Compound; Case; Method; Remark; Result
V_S–Cl complex near the a-Al2O3/1L-MoS2 interface; d = 1.5 Å from interface 1 into ML MoS2; HSE06+D3(BJ); "one site in one model; this method missed its lab check"; Fermi contact coupling of 95Mo at the atom carrying the most spin, charge state -1 39.6 MHz
an S vacancy with added F near the interface of h-BN on monolayer MoS2; 1.5 Å into the monolayer MoS2 from interface 1; HSE06+D3(BJ); "one site in one model; this method missed its lab check"; Fermi contact coupling of 95Mo at the atom carrying the most spin, charge state 0 56.4 MHz